transition-state theory on HSE06-D3(BJ)//r²SCAN+rVV10 predicts that the reaction [C5H7O2]* + TiCl4 → Cl* + [C5H7O2]TiCl3 at a full inhibitor layer of acetylacetone (enol) (bound by Hacac + NH2* → C5H7O2* + NH3; 3.4 per nm²) on a-Si₃N₄ with 4.3 NH₂/nm² and 4.3 NH/nm² (surface cell area 1.16 nm², p = 10 Pa) (remark: not checked against measurements; a higher saddle may lie on the way; its edge-sharing tetrahedra may be unusually reactive; one patch of a glass that a learned potential made; the slab has a lower form; with estimated vibrations) has an Arrhenius activation energy of the reaction from the adsorbed state at 250 °C of 3.51 eV, a log k (base 10, k in s⁻¹) for the surface reaction from the adsorbed state at 250 °C of -20.7, a log10(k_rev/s⁻¹) at 250 °C of -23.2 and a log10 of the reactive uptake coefficient at 250 °C of -28.4. transition-state theory on HSE06-D3(BJ)//r²SCAN+rVV10 predicts that the reaction [C2H2N3]* + Ru(tmm)(CO)3 → [C2H2N3]Ru(tmm)(CO)2* + CO (Ru(tmm)(CO)3 = tricarbonyl(trimethylenemethane)ruthenium) at a full inhibitor layer of 1,2,4-triazole (bound by triazole + OH* → C2H2N3* + H2O; 3.4 per nm²) on amorphous SiO2 with 4.1 OH per nm² (1.45 nm² cell, gas at 10 Pa) (remark: not checked against measurements; an unconfirmed saddle; one patch of a glass that a learned potential made; the slab has a lower form; with estimated vibrations) has an Arrhenius activation energy of the reaction from the adsorbed state at 250 °C of 1.87 eV, a log k (base 10, k in s⁻¹) for the surface reaction from the adsorbed state at 250 °C of -6.1, a log10(k_rev/s⁻¹) at 250 °C of 3.3 and a log10 of the reactive uptake coefficient at 250 °C of -18.9. transition-state theory on rev-vdW-DF2//r²SCAN+rVV10 gives the reaction MoOCl4 → MoOCl3* + Cl* at a full inhibitor layer of pyridine (bound by pyridine → C5H4N* + ½ H2; 4.5 per nm²) on clean TiN (100) facet (surface cell area 1.78 nm², p = 10 Pa) (remark: not checked against measurements; each molecule is taken to wait as the bound ion; its electronic state is in doubt; the adsorbed precursor is ionized, so this holds only at about one per cell; with estimated vibrations) an Arrhenius activation energy of the reaction from the adsorbed state at 400 °C of 0.96 eV, a log k (base 10, k in s⁻¹) for the surface reaction from the adsorbed state at 400 °C of 3.7 and a log10(forward TOF / s⁻¹) at 400 °C, without the back reaction of 3.5. transition-state theory on rev-vdW-DF2//r²SCAN+rVV10 predicts that the reaction [C2F3O2]* + HfCl4 → Cl* + [C2F3O2]HfCl3* at a full inhibitor layer of CF3COOH (bound by CF3COOH → C2O2F3* + ½ H2; 6.3 per nm²) on clean Ru(0001) (surface cell area 1.57 nm², p = 10 Pa) (remark: not checked against measurements; a higher saddle may lie on the way; from a constrained structure, not a true saddle; with estimated vibrations) has an Arrhenius activation energy of the reaction from the adsorbed state at 250 °C of 2.30 eV, a log k (base 10, k in s⁻¹) for the surface reaction from the adsorbed state at 250 °C of -10.2, a log10(k_rev/s⁻¹) at 250 °C of -9.4 and a log10 of the reactive uptake coefficient at 250 °C of -25.2.